Calculated properties

DFT-HSE06 predicts that BaZn₂(BO₃)₂ [P2₁2₁2₁, no. 19] has a calculated E_g^dir of 5.32 eV.

r2SCAN+rVV10 predicts that the (001) Fe₅Al₆ surface [I4/mmm, no. 139] has a specific surface energy of 1.67 J/m².

DFT-r2SCAN predicts that Ti₂NbPd [P4/mmm, no. 123] has a volume of 16.4 Å3/atom.

Meep, on r2SCAN with the gap of HSE06 gives Ga₂GeTe [I4̄2d, no. 122] a metalens zone efficiency at 365 nm of 11.3 %.

an optimally tuned hybrid (PBE-based, with a spin-orbit correction) gives BaMg₂P₂ [P3̄m1, no. 164] a calculated difference between the minimum direct gap and the fundamental gap with the optimally tuned hybrid functional of 0.69 eV.

AMSET (on HSE06's bands) gives HgCd2Te2Se [I-4m2] (wavelength: 850, thickness: 600, diameter: 5, bias: 1.2, gap: HSE06, bands: hse06) an electron mobility in the photodiode of 959.6 cm2/V·s and a μ_p in the photodiode of 66.9 cm2/V·s.

r2SCAN+rVV10 gives Cd₂ZnS₃ [Cmc2₁, no. 36] a heat of formation of -0.84 eV/atom.

the bands' velocities (r2SCAN, with PBEsol's spin-orbit correction) predicts that epsilon-TaN [P6̄2m, no. 189] has an unscreened plasma frequency (r2SCAN, spin-orbit corrected where applicable) of 3.20 eV.

DFT-HSE06 predicts that KAg₃TeSe [C2/m, no. 12] has a calculated E_g^dir of 0.82 eV.

r2SCAN+rVV10 predicts that Li₂ZnSnSe₄ [I4̄2m, no. 121] has a bulk elastic modulus of 40 GPa.

DFT-r2SCAN gives the (211) tetragonal Fe₂B surface [I4/mcm, no. 140] a work function of 4.71 eV. When Fe2B (I4/mcm) is measured, the work function is 3.3 eV.

r2SCAN+U gives Li5Cr2V3O10 [P-1] a net magnetization of 0.00 Bohr magnetons per atom.

DFT-HSE06 gives Y4Zr3O12 [P-1] a calculated energy band gap of 5.84 eV.

DFT-HSE06 predicts that KMgBO₃ [P2₁3, no. 198] has a heat of formation of -2.51 eV/atom.

HSE06+D3 predicts that ordered AgIn₀.₅Ga₀.₅S₂ [I4̄, no. 82] has a net magnetization of 0.00 Bohr magnetons per atom.

r2SCAN, from the optical spectrum gives Fe13Si2 [P-1] a free-carrier plasma frequency ω_p of 4.43 eV.